## Ga<sub>2</sub>Al<sub>4</sub>NAs<sub>5</sub> [P3m1]
DFT (PBE) results
remark: doubtful: it includes the strain energy of another functional's geometry
ΔH<sub>f</sub>: -0.34 eV atom⁻¹

## NbP<sub>2</sub> [I4/mmm]
DFT (PBEsol) results
ΔH<sub>f</sub>: -0.73 eV atom⁻¹

## TaGe<sub>2</sub> [P6<sub>2</sub>22]
DFT (PBE) results
ΔH<sub>f</sub>: -0.23 eV atom⁻¹

## ScInO<sub>3</sub> [R-3]
SevenNet-0 (machine-learned potential) results
ΔH<sub>f</sub>: -2.57 eV atom⁻¹

## BiSb<sub>3</sub>Se<sub>3</sub>Te<sub>3</sub> [R3m]
rev-vdW-DF2 results
ΔH<sub>f</sub>: -0.23 eV atom⁻¹

## ScLaLuAlO<sub>6</sub> [R3]
DFT (PBE) results
remark: doubtful: it includes the strain energy of another functional's geometry
ΔH<sub>f</sub>: -3.31 eV atom⁻¹

## ZrSiC2 [P63mc]
DFT (PBEsol) results
ΔH<sub>f</sub>: 0.02 eV atom⁻¹

## Mo<sub>7</sub>Ir<sub>3</sub> [P3m1]
MACE-MPA-0 (machine-learned potential) results
ΔH<sub>f</sub>: 0.05 eV atom⁻¹

## Ru<sub>2</sub>IrNiSi<sub>8</sub> [P2/m]
PET-OMat-S (machine-learned potential) results
ΔH<sub>f</sub>: -0.37 eV atom⁻¹

## Cu<sub>2</sub>AuAl [Fm-3m]
DFT (PBEsol) results
ΔH<sub>f</sub>: -0.20 eV atom⁻¹

## InScAsI [P-6m2]
PET-OMat-S (machine-learned potential) results
remark: doubtful: it includes the strain energy of another functional's geometry
ΔH<sub>f</sub>: -0.60 eV atom⁻¹

## Ta<sub>6</sub>Co<sub>16</sub>Ge<sub>7</sub> [Fm-3m]
DFT (PBE) results
ΔH<sub>f</sub>: -0.31 eV atom⁻¹

## CrVP<sub>2</sub> [P-3m1]
PET-OMat-S (machine-learned potential) results
ΔH<sub>f</sub>: -0.68 eV atom⁻¹

## SnLa<sub>2</sub>TiO<sub>6</sub> [R-3]
DFT (PBEsol) results
remark: doubtful: it includes the strain energy of another functional's geometry
ΔH<sub>f</sub>: -2.83 eV atom⁻¹

## MgGeAs<sub>2</sub> [Pna2<sub>1</sub>]
DFT (PBEsol) results
ΔH<sub>f</sub>: -0.23 eV atom⁻¹

## LiTaO<sub>3</sub> [P4/mbm]
AM05 results
ΔH<sub>f</sub>: -2.67 eV atom⁻¹
experiment: LiTaO3 (hexagonal, R3c): formation enthalpy -1419.2 kJ/mol (298 K)